Within r²SCAN, the (010) surface of TiNbSiGe [Cm] (9.1 Å film) is found to have a mean density of states in a window of roughly ±0.2 eV centred on E_F of 0.423 states/eV per atom. InGaNAs [P3m1] was studied in PET-OMat-S (machine-learned potential), where its formation energy equals 0.18 eV/atom. Within PET-OMat-S (machine-learned potential), CoNiCu [P3m1] is found to have a bulk modulus K of 177 GPa. In the lab, Al2O3 (phase not stated) shows a mean surface energy of 0.905 J/m² (polycrystal). Within PET-OMat-S (machine-learned potential), the (001) surface of theta-Al2O3 [C2/m] (10.9 Å film) is found to have a surface energy of 1.45 J m-2. Within r²SCAN, a neutral O vacancy (site 2 of 3) in CdZn2O3 [Cmc21] (24-atom cell) is found to have an average outward displacement of the defect's nearest neighbors of -0.135 Å and a maximum atomic displacement in the host lattice of 0.442 Å. Experiment gives bulk Sn (α, Fd-3m) a band gap of 0.0 eV (0 K). α-elemental tin(111) surface [Fd-3m, no. 227] (15.1 Å film, hydrogen-capped) was studied in r²SCAN, where its calculated E_g^dir equals 0.181 eV. In the lab, MnS2 (pyrite, Pa-3) shows an ordered moment of 5 μB (for Mn). MnS2 (manganese disulphide) [Pa-3, no. 205] was studied in PBEsol, where its mean density of states in a window of roughly ±0.4 eV centred on E_F equals 0.659 states/eV per atom, its spin polarization near the Fermi level equals -94.87 % and its max. atomic spin moment m_s equals 1.032 μ_B. Within rVV10, CrAlO2Cl2 [Pmm2, no. 25] is found to have a max. atomic spin moment m_s of 2.356 μ_B. Within r²SCAN, Hf4PdCd(100) surface [C2/m, no. 12] (17.8 Å film) is found to have a mean density of states in a window of roughly ±0.2 eV centred on E_F of 0.999 states/eV per atom. TaNb3 [Fm-3m, no. 225] was studied in PBE, where its volume per atom equals 18.2 Å^3/atom. Within PBEsol, a Si dopant on an Al site (SiAl) in La2FeAlO6 [R-3, no. 148] (1 in 4) is found to have a total spin moment m_s of the cell of 15 μ_B and a max. atomic spin moment m_s of 3.828 μ_B. A neutral C interstitial in IrO2 [P42/mnm] (24-atom cell) was studied in PBE, where its mean density of states in a window of roughly ±0.4 eV centred on E_F equals 0.492 states/eV per atom. In the lab, Ga (Cmce) shows a mean surface energy of 0.77 J/m² (293 K). The (010) surface of Ga [Cmce] (3.9 Å film) was studied in PBE+D3(BJ) (remark: doubtful: it includes the strain energy of another functional's geometry), where its surface energy equals 0.79 J m-2. ZnCdC2O6 [R-3] was studied in PBEsol, where its electron effective mass equals 0.71 m_0. A neutral Zr vacancy in HfZr2TiO8 [I-42m] (24-atom cell, from the pure elements) was studied in LAK (remark: doubtful: it includes the strain energy of another functional's geometry), where its formation enthalpy equals 17.54 eV. rock-salt scandium monoantimonide was studied in PBE+rVV10L, where its calculated band gap E_g equals 0.00 eV.